Computed values

ωB97X-D3(BJ) predicts that gaseous VBr (name: vanadium monobromide) has a distance between V and Br of 2.380 Å.

ωB97X-D3(BJ) predicts that gaseous VBr2⁻ (quintet, anion of: vanadium dibromide) has a center-to-ligand V-Br separation of 2.488 Å and a bromine–vanadium–bromine angle of 180 °.